r2SCAN predicts that CaYO2 (R-3m) has a computed band gap of 0.32 eV.